Simulation summary

At the r²SCAN+SOC level, HfTiGe2Si2 in F222 shows an average DOS within approximately ±0.4 eV of the Fermi level of 0.333 states/eV per atom.

At the PBEsol level, GdCo4Ni in Cmmm, orthorhombic shows an average DOS within approximately ±0.4 eV of the Fermi level of 1.364 states/eV per atom, a spin polarisation in the vicinity of the Fermi level of -59.97 %, a highest spin magnetic moment among all atomic sites of 6.785 μB and an alloy formation enthalpy from the P6/mmm parent compounds GdNi5 and GdCo5 of 4.674 meV atom⁻¹.